amorphous Ga-Zn oxide (Ga:Zn = 2:1), Ga atom (neighbours O at 1.86, 1.87, 1.90 and 1.91 Å; nearest metal Ga at 2.87 Å; 2.28 Å from the defect) at an O vacancy (charge +2; the missing O was bonded to 2 Ga and 1 Zn; nearest metals Ga at 2.0 Å, Ga at 2.3 Å, Zn at 2.5 Å, Ga at 3.1 Å and Ga at 3.4 Å) by r2SCAN meta-GGA (remark: not checked against measurements; a learned potential made the glass; includes a lasting rearrangement of the glass; without the cell's charged background, about 0.2 eV higher per unit of positive charge; with the core hole its sign may differ) => initial-state Ga 1s core-level binding energy shift relative to the Ga average in the defect-free film 0.91 eV, Ga 1s binding energy shift without final-state effects, relative to the same atom in the absence of the defect 0.71 eV
4H-SiC, Mg on the Si site (Mg_{Si}), 4H polytype, charge -1, nearly C3v symmetry, local vibrational mode: the 2nd highest of 4, mostly of atoms other than the defect's Mg, in a phonon gap by r2SCAN meta-GGA (remark: its lab check passed, but had no case like this) => ω_harm 704 cm⁻¹, harmonic vibrational frequency (96-site supercell, single k-point) 694 cm⁻¹, harmonic wavenumber ν̃ of the ²⁶Mg-labelled defect (²⁶Mg replacing ²⁴Mg) 702 cm⁻¹, harmonic frequency with ¹³C replacing one ¹²C atom 2.07 Å from the defect's Mg 689 cm⁻¹
GaN (gallium nitride), Hg on the Ga site (Hg_{Ga}), charge 0, spin 1/2, about Cs symmetry, nucleus: N with 3 Ga at 1.94 to 1.95 Å and 1 Hg at 2.32 Å, with the most spin by HSE06 hybrid DFT => N_p↑ − N_p↓ in the atom's PAW sphere 0.397 electrons
amorphous Ga-Zn-O with Ga:Zn = 1:1, O atom (bonded to 1 Ga and 2 Zn; 3.01 Å from the defect) at an O vacancy (charge +2; the missing O was bonded to 2 Ga and 1 Zn; nearest metals Zn at 2.5 Å, Ga at 2.9 Å, Ga at 2.9 Å, Zn at 2.9 Å and Ga at 3.1 Å) by LAK on r2SCAN geometries (remark: such values missed their lab check; a learned potential made the glass; includes a lasting rearrangement of the glass) => ¹⁷O QCC (C_Q) 4.30 MHz
gaseous Fe(acac)3⁺, triplet, cation of: tris(acetylacetonato)iron by B2GP-PLYP-D3(BJ)//ωB97X-D3(BJ) (remark: the quintet is spin-contaminated, so the true gap may differ much; a ground state's spin is unsure) => relative electronic energy of the quintet state (triplet = 0) 0.15 eV
adsorbate-free Pd (111) facet, Cl atom (bonded to 3 Pd of the surface) of reacted HCl (split into Cl (on Pd) and H (on Pd)), θ = 0.95 nm⁻² by PBEsol ΔSCF on r2SCAN+rVV10 geometries (remark: not checked against measurements; other products may be lower) => Cl 2p3/2 binding energy shift relative to Cl bonded to H in gas-phase HCl (work function of the adsorbate-free surface added) -3.91 eV
thermal ALD of Ni2Al3 on Al-terminated Ni2Al3(10-11) from Ni(tmeda)Cl2, then Al(CH3)2Cl, then H2, doses: 10 Pa for 2 s then 100 Pa for 10 s then 100 Pa for 10 s, with 5 s purges, tmeda: tetramethylethylenediamine by a mean-field microkinetic model on optB88-vdW//rev-vdW-DF2 (worse than guessing on published processes) (remark: this model missed its lab check; the precursor already loosens a ligand as it lands; the model has no sink for the precursor's carbon, so any that stays limits growth; no growth of Ni2Al3, with solid C favoured; that may be false, as this functional puts deposition too far uphill) => net Al GPC at 100 °C 0.00 atoms/nm², net Ni GPC at 100 °C 0.018 atoms/nm²
gaseous SiFCl3, name: trichlorofluorosilane by G0W0@ωB97X-D3(BJ)//ωB97X-D3(BJ) => IE of occupied level 7, numbered from the top with degenerate levels merged 17.1 eV, IE of occupied level 8, numbered from the top with degenerate levels merged 19.5 eV
product complex of the gas-phase ligand exchange Rh(acac)(cod) + AlH(CH3)2 → RhH(cod) + Al(acac)(CH3)2, singlet; acac: acetylacetonate, cod: 1,5-cyclooctadiene by r2SCAN-D4//ωB97X-D3(BJ) (remark: not checked against measurements) => relative enthalpy at 298 K (vs. separated reactants) -221.6 kJ mol⁻¹
amorphous In-Zn-O with In:Zn = 1:5, Zn atom (bonded to 3 O; to 4 O without the defect; 1.78 Å from the defect) at an O vacancy (charge 0; the missing O was bonded to 4 Zn; nearest metals Zn at 1.6 Å, Zn at 1.8 Å, Zn at 1.8 Å, Zn at 2.2 Å and Zn at 2.7 Å) by r2SCAN meta-GGA (remark: not checked against measurements; a learned potential made the glass; it may ionize in a larger cell; with the core hole its sign may differ) => initial-state Zn 1s core-level binding energy shift relative to the Zn average in the defect-free film 0.74 eV, Zn 1s binding energy shift without final-state effects, relative to the same atom in the absence of the defect 0.73 eV
zircon (ZrSiO4), complex formed by F on the O site and La on the Zr site (F_{O}–La_{Zr}), charge -1, spin 1/2, about Cs symmetry, nucleus: F with 1 Si at 1.65 Å, 1 Zr at 2.38 Å and 1 La at 2.54 Å, part of the defect, 2.38 Å from the atom with the most spin by DD-PBE0 on HSE06 geometries (remark: this charge is never the stable one) => isotropic ¹⁹F hyperfine coupling constant -9.47 MHz, axial component b of the fluorine-19 hyperfine interaction (A∥ = a_iso + 2b) 11.6 MHz, N↑ − N↓ in the atom's Voronoi cell 0.034 electrons
(0001) face of beta-Si3N4 carrying 6.0 NH2 and 6.0 NH groups per square nanometer, etch step (*N)SnF3 + HF(g) + H2O(g) → *NH + H2O(g) + SnF4(g) (HF breaking the last Sn-N back bond, with H2O as the proton's relay; once the site has reacted with 2 HF; Sn in place of the reacting Si atom; the site also has a dative bond to *NH; the site also has a dative bond to *NH2), periodic slab with a lateral area of 1.50 nm² by rev-vdW-DF2//r2SCAN+rVV10 (remark: not checked against measurements; a proton is already shared or passed in the adsorbed state) => co-adsorption energy of the two reactant molecules (negative if bound) -1.46 eV
amorphous Ga-Zn-O with Ga:Zn = 5:1, O atom (bonded to 2 Ga and 1 Zn; to 3 Ga and 1 Zn without the defect; 3.62 Å from the defect) at an O vacancy (charge +2; the missing O was bonded to 3 Ga; nearest metals Ga at 2.2 Å, Ga at 2.5 Å, Ga at 2.6 Å, Ga at 3.1 Å and Zn at 3.1 Å) by r2SCAN meta-GGA (remark: such values missed their lab check; a learned potential made the glass) => ¹⁷O QCC (C_Q) 3.25 MHz, η (EFG) 0.64
amorphous In-Ga oxide (In:Ga = 1:5), O atom (bonded to 1 In and 2 Ga; 3.04 Å from the defect) at an O vacancy (charge 0; the missing O was bonded to 1 In and 2 Ga; nearest metals Ga at 1.4 Å, In at 1.7 Å, Ga at 2.6 Å, Ga at 3.5 Å and Ga at 3.5 Å) by LAK on r2SCAN geometries (remark: such values missed their lab check; a learned potential made the glass; includes a lasting rearrangement of the glass) => ¹⁷O QCC (C_Q) 4.31 MHz
Y3Al5O12 garnet, Au on the Y site (Au_{Y}), Δμ_i = 0 for all elements, relative to the elemental phases by r2SCAN with HSE06 band edges (remark: not checked against measurements) => E_form (E_F at midgap) 11.25 eV, stable charge state q at midgap E_F -1 e
a-InGaZnO (In:Ga:Zn = 2:1:3), O atom (bonded to 2 In and 2 Zn at 1.99 to 2.22 Å), quenched structure 3, no defects by r2SCAN meta-GGA (remark: such values missed their lab check; a learned potential made the glass) => ¹⁷O QCC (C_Q) -3.66 MHz, η (EFG) 0.33
amorphous In-Zn-O with In:Zn = 5:1, O atom (bonded to 4 In; 3.45 Å from the defect) at interstitial H (charge -1; as a hydroxyl; nearest metals Zn at 2.5 Å, In at 2.6 Å, In at 2.6 Å, In at 2.7 Å and In at 3.1 Å) by r2SCAN meta-GGA (remark: such values missed their lab check; a learned potential made the glass; it may ionize in a larger cell; metals trap two of the electrons, and in HSE06 such forms are almost never as stable as charge +1; includes a lasting rearrangement of the glass) => ¹⁷O QCC (C_Q) 2.31 MHz, η (EFG) 0.73
bare NiSi(010), in the setting Pnma, whose b is the shortest axis, C atom (bonded to 2 H, N and C; one of 2 alike) of intact adsorbed SiH3(NEt2), coverage 0.89 per nm² by r2SCAN ΔSCF on r2SCAN+rVV10 geometries (remark: its lab check passed, but had no case like this; the thin slab distorts; the surface is metastable, as it has a lower form) => BE(C 1s) relative to the Fermi edge with single-line experimental calibration 285.96 eV
Al* on Rh(211) with 5.6 pre-adsorbed Al* per nm², simulation cell of 1.78 nm² in the surface plane by optB88-vdW//rev-vdW-DF2 (remark: the same calculation in rev-vdW-DF2 missed its lab check on clean surfaces) => formation energy referenced to solid Al -1.42 eV
Si-H bond scission in Si(OSiH3)2(SiH3)-H by OH⁻ with N(CH3)4⁺ in aqueous solution (model of silicon's native oxide), with 3 extra water molecules treated explicitly, 1 mol L⁻¹ preassembled etchant, via an associative pathway by ωB97M-V/SMD//B3LYP-D4 (remark: this method missed its lab check) => ΔE_elec of the product complex vs. separated reactants -157.1 kJ mol⁻¹
surface reaction Al(C2H5)2(ads) + RuCl4(ads) → Al(C2H5)2Cl(ads) + RuCl3(ads) on Al/Ru-terminated RuAl(110) by rev-vdW-DF2 (remark: this method puts whole depositions too far uphill) => reaction energy relative to isolated adsorbed species, without coadsorbate interactions 0.17 eV
(111)-oriented CoSi2 with a bare surface ending in the atomic planes Si, Co, Si, F atom (bonded to Ta; one of 3 alike) of intact adsorbed TaF5, θ = 0.91 nm⁻² by r2SCAN ΔSCF on r2SCAN+rVV10 geometries (remark: its lab check passed, but had no case like this; partly dissociated, with a bond stretched by over 18%) => BE(F 1s) relative to the Fermi edge with single-line experimental calibration 684.92 eV
Sr4Ti3O10 member of the Ruddlesden-Popper homologous series, (001) film clamped to the lattice of LaNiO3, space group Cmce by DD-PBE0 on r2SCAN+rVV10 geometries (remark: not checked against measurements; the Ruddlesden-Popper cell can't hold tilts that may lower it) => calculated E_gap 3.7 eV
Si, complex formed by a substitutional Au dopant and a substitutional Bi dopant (Au_{Si}–Bi_{Si}), lowest-energy configuration for each charge state by r2SCAN meta-GGA (remark: the spin is unsure) => minimum principal component of the elastic dipole tensor for q = 0 (positive = expansive) 1.9 eV, middle principal value of the elastic dipole tensor P_ij at q = 0 (positive = expands the crystal) 14.7 eV, largest eigenvalue of the defect force-dipole tensor at charge 0 (positive when the defect expands the lattice) 17.1 eV